DFT results

| Compound | Symmetry | Case | Method | Remark | Density of states within about 0.4 eV of the Fermi energy [states/eV per atom] |
|---|---|---|---|---|---|
| SnGe₅ | P3̄m1 | neutral germanium vacancy (site 3 of 5), 36 atoms per supercell | HSE06 | doubtful | 0.170 |
| Ti2B3 | C2/c | - | HSE06 | - | 0.220 |